Computed values

Formula	Space group	Case	Theory	Result
(11-20) InBNP surface	P3m1, trigonal	5.1 Å thin film	DFT (PBE)	surface formation energy 0.67 J m⁻²
(100) In3P2As surface	Imm2, orthorhombic	6.3 Å thin film	PET-OMat-S (machine-learned potential)	surface formation energy 0.56 J m⁻²
Zn6MoWN8	Pm	-	GLLB-SC	average electron effective mass 1.54 m₀
(100) IrTiSi2 surface	P21/m, monoclinic	9.2 Å thin film	PET-OMAD-S (machine-learned potential)	surface formation energy 1.18 J m⁻²
YLaGeI2	R3m, rhombohedral	-	DFT-LDA	elastic tensor component C33 34.54 GPa; elastic tensor component C44 10.97 GPa; VRH Poisson's ratio 0.254
La4Zn8C4As3P	I4mm, tetragonal	-	DFT (PBE)	calculated bandgap energy 0.00 eV
anhydrite (CaSO4)	Cmcm	(001) surface, 14.0 Å film	DFT-LDA	ionization potential 7.40 eV
kotulskite (PdTe)	P63/mmc	(11-20) surface, 8.4 Å film	DFT (PBE)	surface formation energy 0.44 J m⁻²